formula & case & method & remark & result \\
\hline
β-Si3N4(0001) with 6.0 NH2 and 6.0 NH per nm² & band of the symmetric Si-N stretch of NH bonded to two Si (mixed with the rock of SiH3 bonded to N; skeletal bend at SiH3 bonded to N; one mode per cell) at the reacting site after the step N-H* + SiH3(NiPr2) → N-SiH3* + HNiPr2, 1.5 nm² cell & PBEsol & the product may have lower forms & ⟨d⟩ of the stretching bonds 1.724 Å \\
OH-terminated α-cristobalite SiO$_{2}$(101) with 4.9 single Si-OH groups per nm² & band of the Si-O stretch of OH bonded to Si (mixed with the motion of the slab's own bonds; bend of OH bonded to Si; the higher in wavenumber of 2 such; 6 modes per cell) at the reacting site after the step Hf-O-H* + ZrCl4 → Hf-O-ZrCl3* + HCl (earlier: HfCl4 binds at O-H and loses Cl as HCl, then H2O replaces the grafted group's Cl with OH, releasing HCl (three times)), 1.6 nm² supercell & PBEsol & the product may have lower forms & ⟨d⟩ of the stretching bonds 1.627 Å \\
otherwise H-terminated Si(110) & band of the Si-H stretch of SiH bonded to three Si (one mode per cell) at the reacting site after the step Cl* + H* → HCl(g) (at two top atoms that face each other across a trough (Ge-Cl and Ge-H)), 1.3 nm² supercell & r2SCAN+rVV10 & the product may have lower forms & ⟨d⟩ of the stretching bonds 1.495 Å; bond-parallel Cartesian force constant k$_{∥}$ between the two bonded atoms 15.8 eV/Å² \\
InGaZnO$_{4}$ (amorphous, surface OH: 6.9 nm⁻²) & band of the O-H stretch of OH bonded to Ga and Mo (one mode per cell) at the reacting site before the step O-H* + O-MoO2Cl* → (O)2MoO2* + HCl (earlier: MoO2Cl2 binds at O-H and loses Cl as HCl), 1.2 nm² supercell & r2SCAN+rVV10 & one small patch, and a learned potential made the glass & ⟨d⟩ of the stretching bonds 0.962 Å; bond-parallel Cartesian force constant k$_{∥}$ between the two bonded atoms 49.9 eV/Å² \\